| compound | symmetry | case | method | remark | result | experiment |
|---|---|---|---|---|---|---|
| RuSrTeO₆ | P312, no. 149 | at 20 GPa | HSE06 | - | volume per atom 12 Å³ per atom | - |
| Al₂InPAs₂ | Imm2, no. 44 | - | r2SCAN | - | volume per atom 24 Å³ per atom | - |
| ordered ZnS₀.₅Se₀.₅ | Pmn2₁, no. 31 | - | PBEsol+U | - | calculated minimum direct energy gap 1.710 eV | - |
| Pb₂TlKCl₆ | R3, no. 146 | +3% biaxial strain in the (10-10) plane, other dimensions held | PBEsol | - | lowest zone-centre optic mode frequency (negative when imaginary) 34.39 cm⁻¹; mean electronic dielectric constant ε_∞ 3.746; polarization-averaged long-wavelength refractive index 1.935 | - |
| LaY3Sb2Se2 | Pm | -1.5% biaxial strain in the (100) plane | r²SCAN+SOC | - | calculated band gap 0.0 eV | - |
| ZrSi₄C₅ | I-4, no. 82 | - | HSEsol | - | conduction-band effective mass 1.07 m0 | - |
| GeS₂ | P2₁, no. 4 | - | DD-PBE0 | - | calculated band gap 3.2 eV | GeS2 (amorphous): optical gap 3.2 eV (298 K, approximate) |
| Cs₃SeO₄H | P-43m, no. 215 | - | PBEsol | - | lowest zone-centre optic mode frequency (negative when imaginary) 24.03 cm⁻¹; mean electronic dielectric constant ε_∞ 2.808; polarization-averaged long-wavelength refractive index 1.676; n_e − n_o 0.000 | - |
| NiK₂F₆ | Fm-3m, no. 225 | - | r2SCAN | - | volume per atom 14 Å³ per atom | - |
| PbHf₂GeO₈ | Cmmm, no. 65 | - | r2SCAN | - | directional harmonic mean hole mass ⟨1/m_h*⟩⁻¹ 1.950 m0 | - |
| Ba2AuAl2 | R-3m | - | PBEsol | doubtful | D(E) averaged from about 0.2 eV below to about 0.2 eV above E_F 0.932 states/eV per atom | - |
| Au₃Ni | I4/mmm, no. 139 | - | r2SCAN | doubtful | mean carrier speed at the Fermi energy 5.590 10⁵ m/s | - |